Simulation summary

r²SCAN predicts that Al2IrO6 (P-31m) has a net moment of 0.0 μB/atom.
HSE06 predicts that KSrMg2CoFe7O16 (P1, no. 1) has an energy of formation of -1.9 eV/atom.
r²SCAN predicts that the (2-1-12) facet of MnCr2VTe6 (P-31m, no. 162) has a work function of 4.9 eV.
r²SCAN predicts that Zr3TiOs3Si2 (P-62m) has a volume of 17 Å³/atom.
r²SCAN predicts that Zn3ScN3 (R-3m, no. 166) has an energy of formation of -0.6 eV/atom.
r²SCAN gives TiW3Fe4 (Im-3m, no. 229) an energy of formation of 0.1 eV/atom.
derived from DFT (r2SCAN) predicts that Rb4Ti2NH2OF15 (P1, no. 1) has a band gap of the r2SCAN run from which G0W0 starts of 3.29 eV.
r2SCAN+U gives AgCuFeCrO4 (P2/m, no. 10) (remark: the magnetic order is undecided) a net moment of 0.2 μB/atom.
r²SCAN gives BaZnSbTe4 (P2_1/c, no. 14) a calculated band gap of 1.1 eV.
r2SCAN+rVV10 gives MgGaAt5 (P-1, no. 2) a density of 6.66 g/cm³ and an energy above competing phases of 11 meV/atom.
r²SCAN gives Co6B (P6_3/mmc, no. 194) a density of 8.71 g/cm³, an energy above competing phases of 113 meV/atom, a cohesive energy of 4.90 eV/atom and a states at Fermi level of 0.44 per eV per atom.
r²SCAN predicts that Zr3O2 (Cm, no. 8) has an energy of formation of -2.3 eV/atom.
r²SCAN gives TiRuO4 (P21/c) a largest atomic moment of 0.92 μB, a magnetisation of 0.00 T and a size of the spin polarisation at Fermi level of 0.00 %.
r²SCAN gives InAl2As3 (Imm2, no. 44) a density of 4.44 g/cm³, an energy above competing phases of 6 meV/atom and a cohesive energy of 3.57 eV/atom.
r²SCAN predicts that the (111) facet of ZrReSi (P4/nmm, no. 129) has a work function of 4.4 eV.
r2SCAN+rVV10 predicts that MoPNSe3 (C2/m) has a volume of 20 Å³/atom.